Task: estimate the r2SCAN+rVV10 result for R3̄c Ga₂O₃(101̄1) on P3̄m1 Rb₂PtC₂(112̄0), lattice match 2.
Answer: work of separation W_sep 1.10 J/m2, shortest interfacial contact distance 2.42 Å and interface dipole barrier 2.45 eV

Task: estimate the r2SCAN+rVV10 result for Rh(001) in contact with ZrO₂(001) (baddeleyite type) (remark: this method failed a lab check: a work of adhesion's change between two substrates).
Answer: work of separation W_sep 1.78 J/m2, min(W_sep, 2γ_metal) 1.78 J/m2 and wetting angle 115 deg

Task: estimate the r2SCAN+rVV10 result for P3̄m1 SrZn₂As₂(0001) on F4̄3m InP(111)B.
Answer: work of separation W_sep 1.24 J/m2, shortest interfacial contact distance 2.29 Å and interface dipole barrier -0.281 eV

Task: estimate the r2SCAN+rVV10 result for Fm3̄m Li₂O(111) on R3̄ ZnPdF₆(011̄2).
Answer: work of separation W_sep 0.891 J/m2, shortest interfacial contact distance 1.92 Å and interface dipole barrier -3.84 eV

Q: What does r2SCAN+rVV10 give for Fm3̄m PbTe(110) on C2/c Y₂SiO₅(201̄), lattice match 4?
A: The work of separation W_sep is 0.741 J/m2, the shortest interfacial contact distance is 2.33 Å and the interface dipole barrier is 0.787 eV.

Q: What does r2SCAN+rVV10 give for Imm2 SrSi₆N₈(010) on P6₃mc CdSe(112̄0)?
A: The work of separation W_sep is 0.996 J/m2, the shortest interfacial contact distance is 1.88 Å and the interface dipole barrier is 0.502 eV.

Task: estimate the r2SCAN+rVV10 result for P6₃/mmc Co(0001) on R3̄m SmSI(0001) (remark: this method failed a lab check: work of separation).
Answer: work of separation W_sep 0.404 J/m2

Task: estimate the r2SCAN+rVV10 result for P4₂/mnm TiO₂(110) on Fm3̄m NaI(110), lattice match 2.
Answer: work of separation W_sep 0.667 J/m2, shortest interfacial contact distance 2.21 Å and interface dipole barrier 0.484 eV